TlSeS [P2_1/c] | GGA-PBEsol | volume: 28.3 Å^3/atom
MoMgN2 [R-3m] | r²SCAN | theoretical VBM–CBM gap: 0.00 eV
GeSb2Se4 [I-4m2] | MACE-MPA-0 (machine-learned potential) | softest optical mode frequency at q = 0 (negative if unstable): -105.1 cm-1
Ru5Mo3 [P4/mmm] | HSEsol (remark: doubtful) | N(E) within ~0.2 eV of E_F: 0.442 states/eV per atom
Bi2MgCaRb2 [P-4m2] | HSE | elastic modulus C13: 10.79 GPa | elastic modulus C33: 28.88 GPa | elastic modulus C44: 7.38 GPa | Poisson's ratio ν_H in the Hill approximation: 0.249 | longitudinal wave velocity of the polycrystalline aggregate: 2.643 km s⁻¹ | speed of sound (shear waves, polycrystal): 1.528 km s⁻¹
MoSrO3 [Imma] | HSE | volume: 12.3 Å^3/atom
Cs2Sr2AsSb [P4mm] | SevenNet-0 (machine-learned potential) (remark: doubtful: it relaxed to a cell whose proportions differ from the given one's by over 8%) | elastic modulus C44: 8.57 GPa | Poisson's ratio ν_H in the Hill approximation: 0.271 | longitudinal wave velocity of the polycrystalline aggregate: 2.651 km s⁻¹ | speed of sound (shear waves, polycrystal): 1.486 km s⁻¹ | elastic Debye temperature θ_D: 137.8 K
Ti3Br2Cl4 [P3m1] | HSEsol | theoretical VBM–CBM gap: 0.88 eV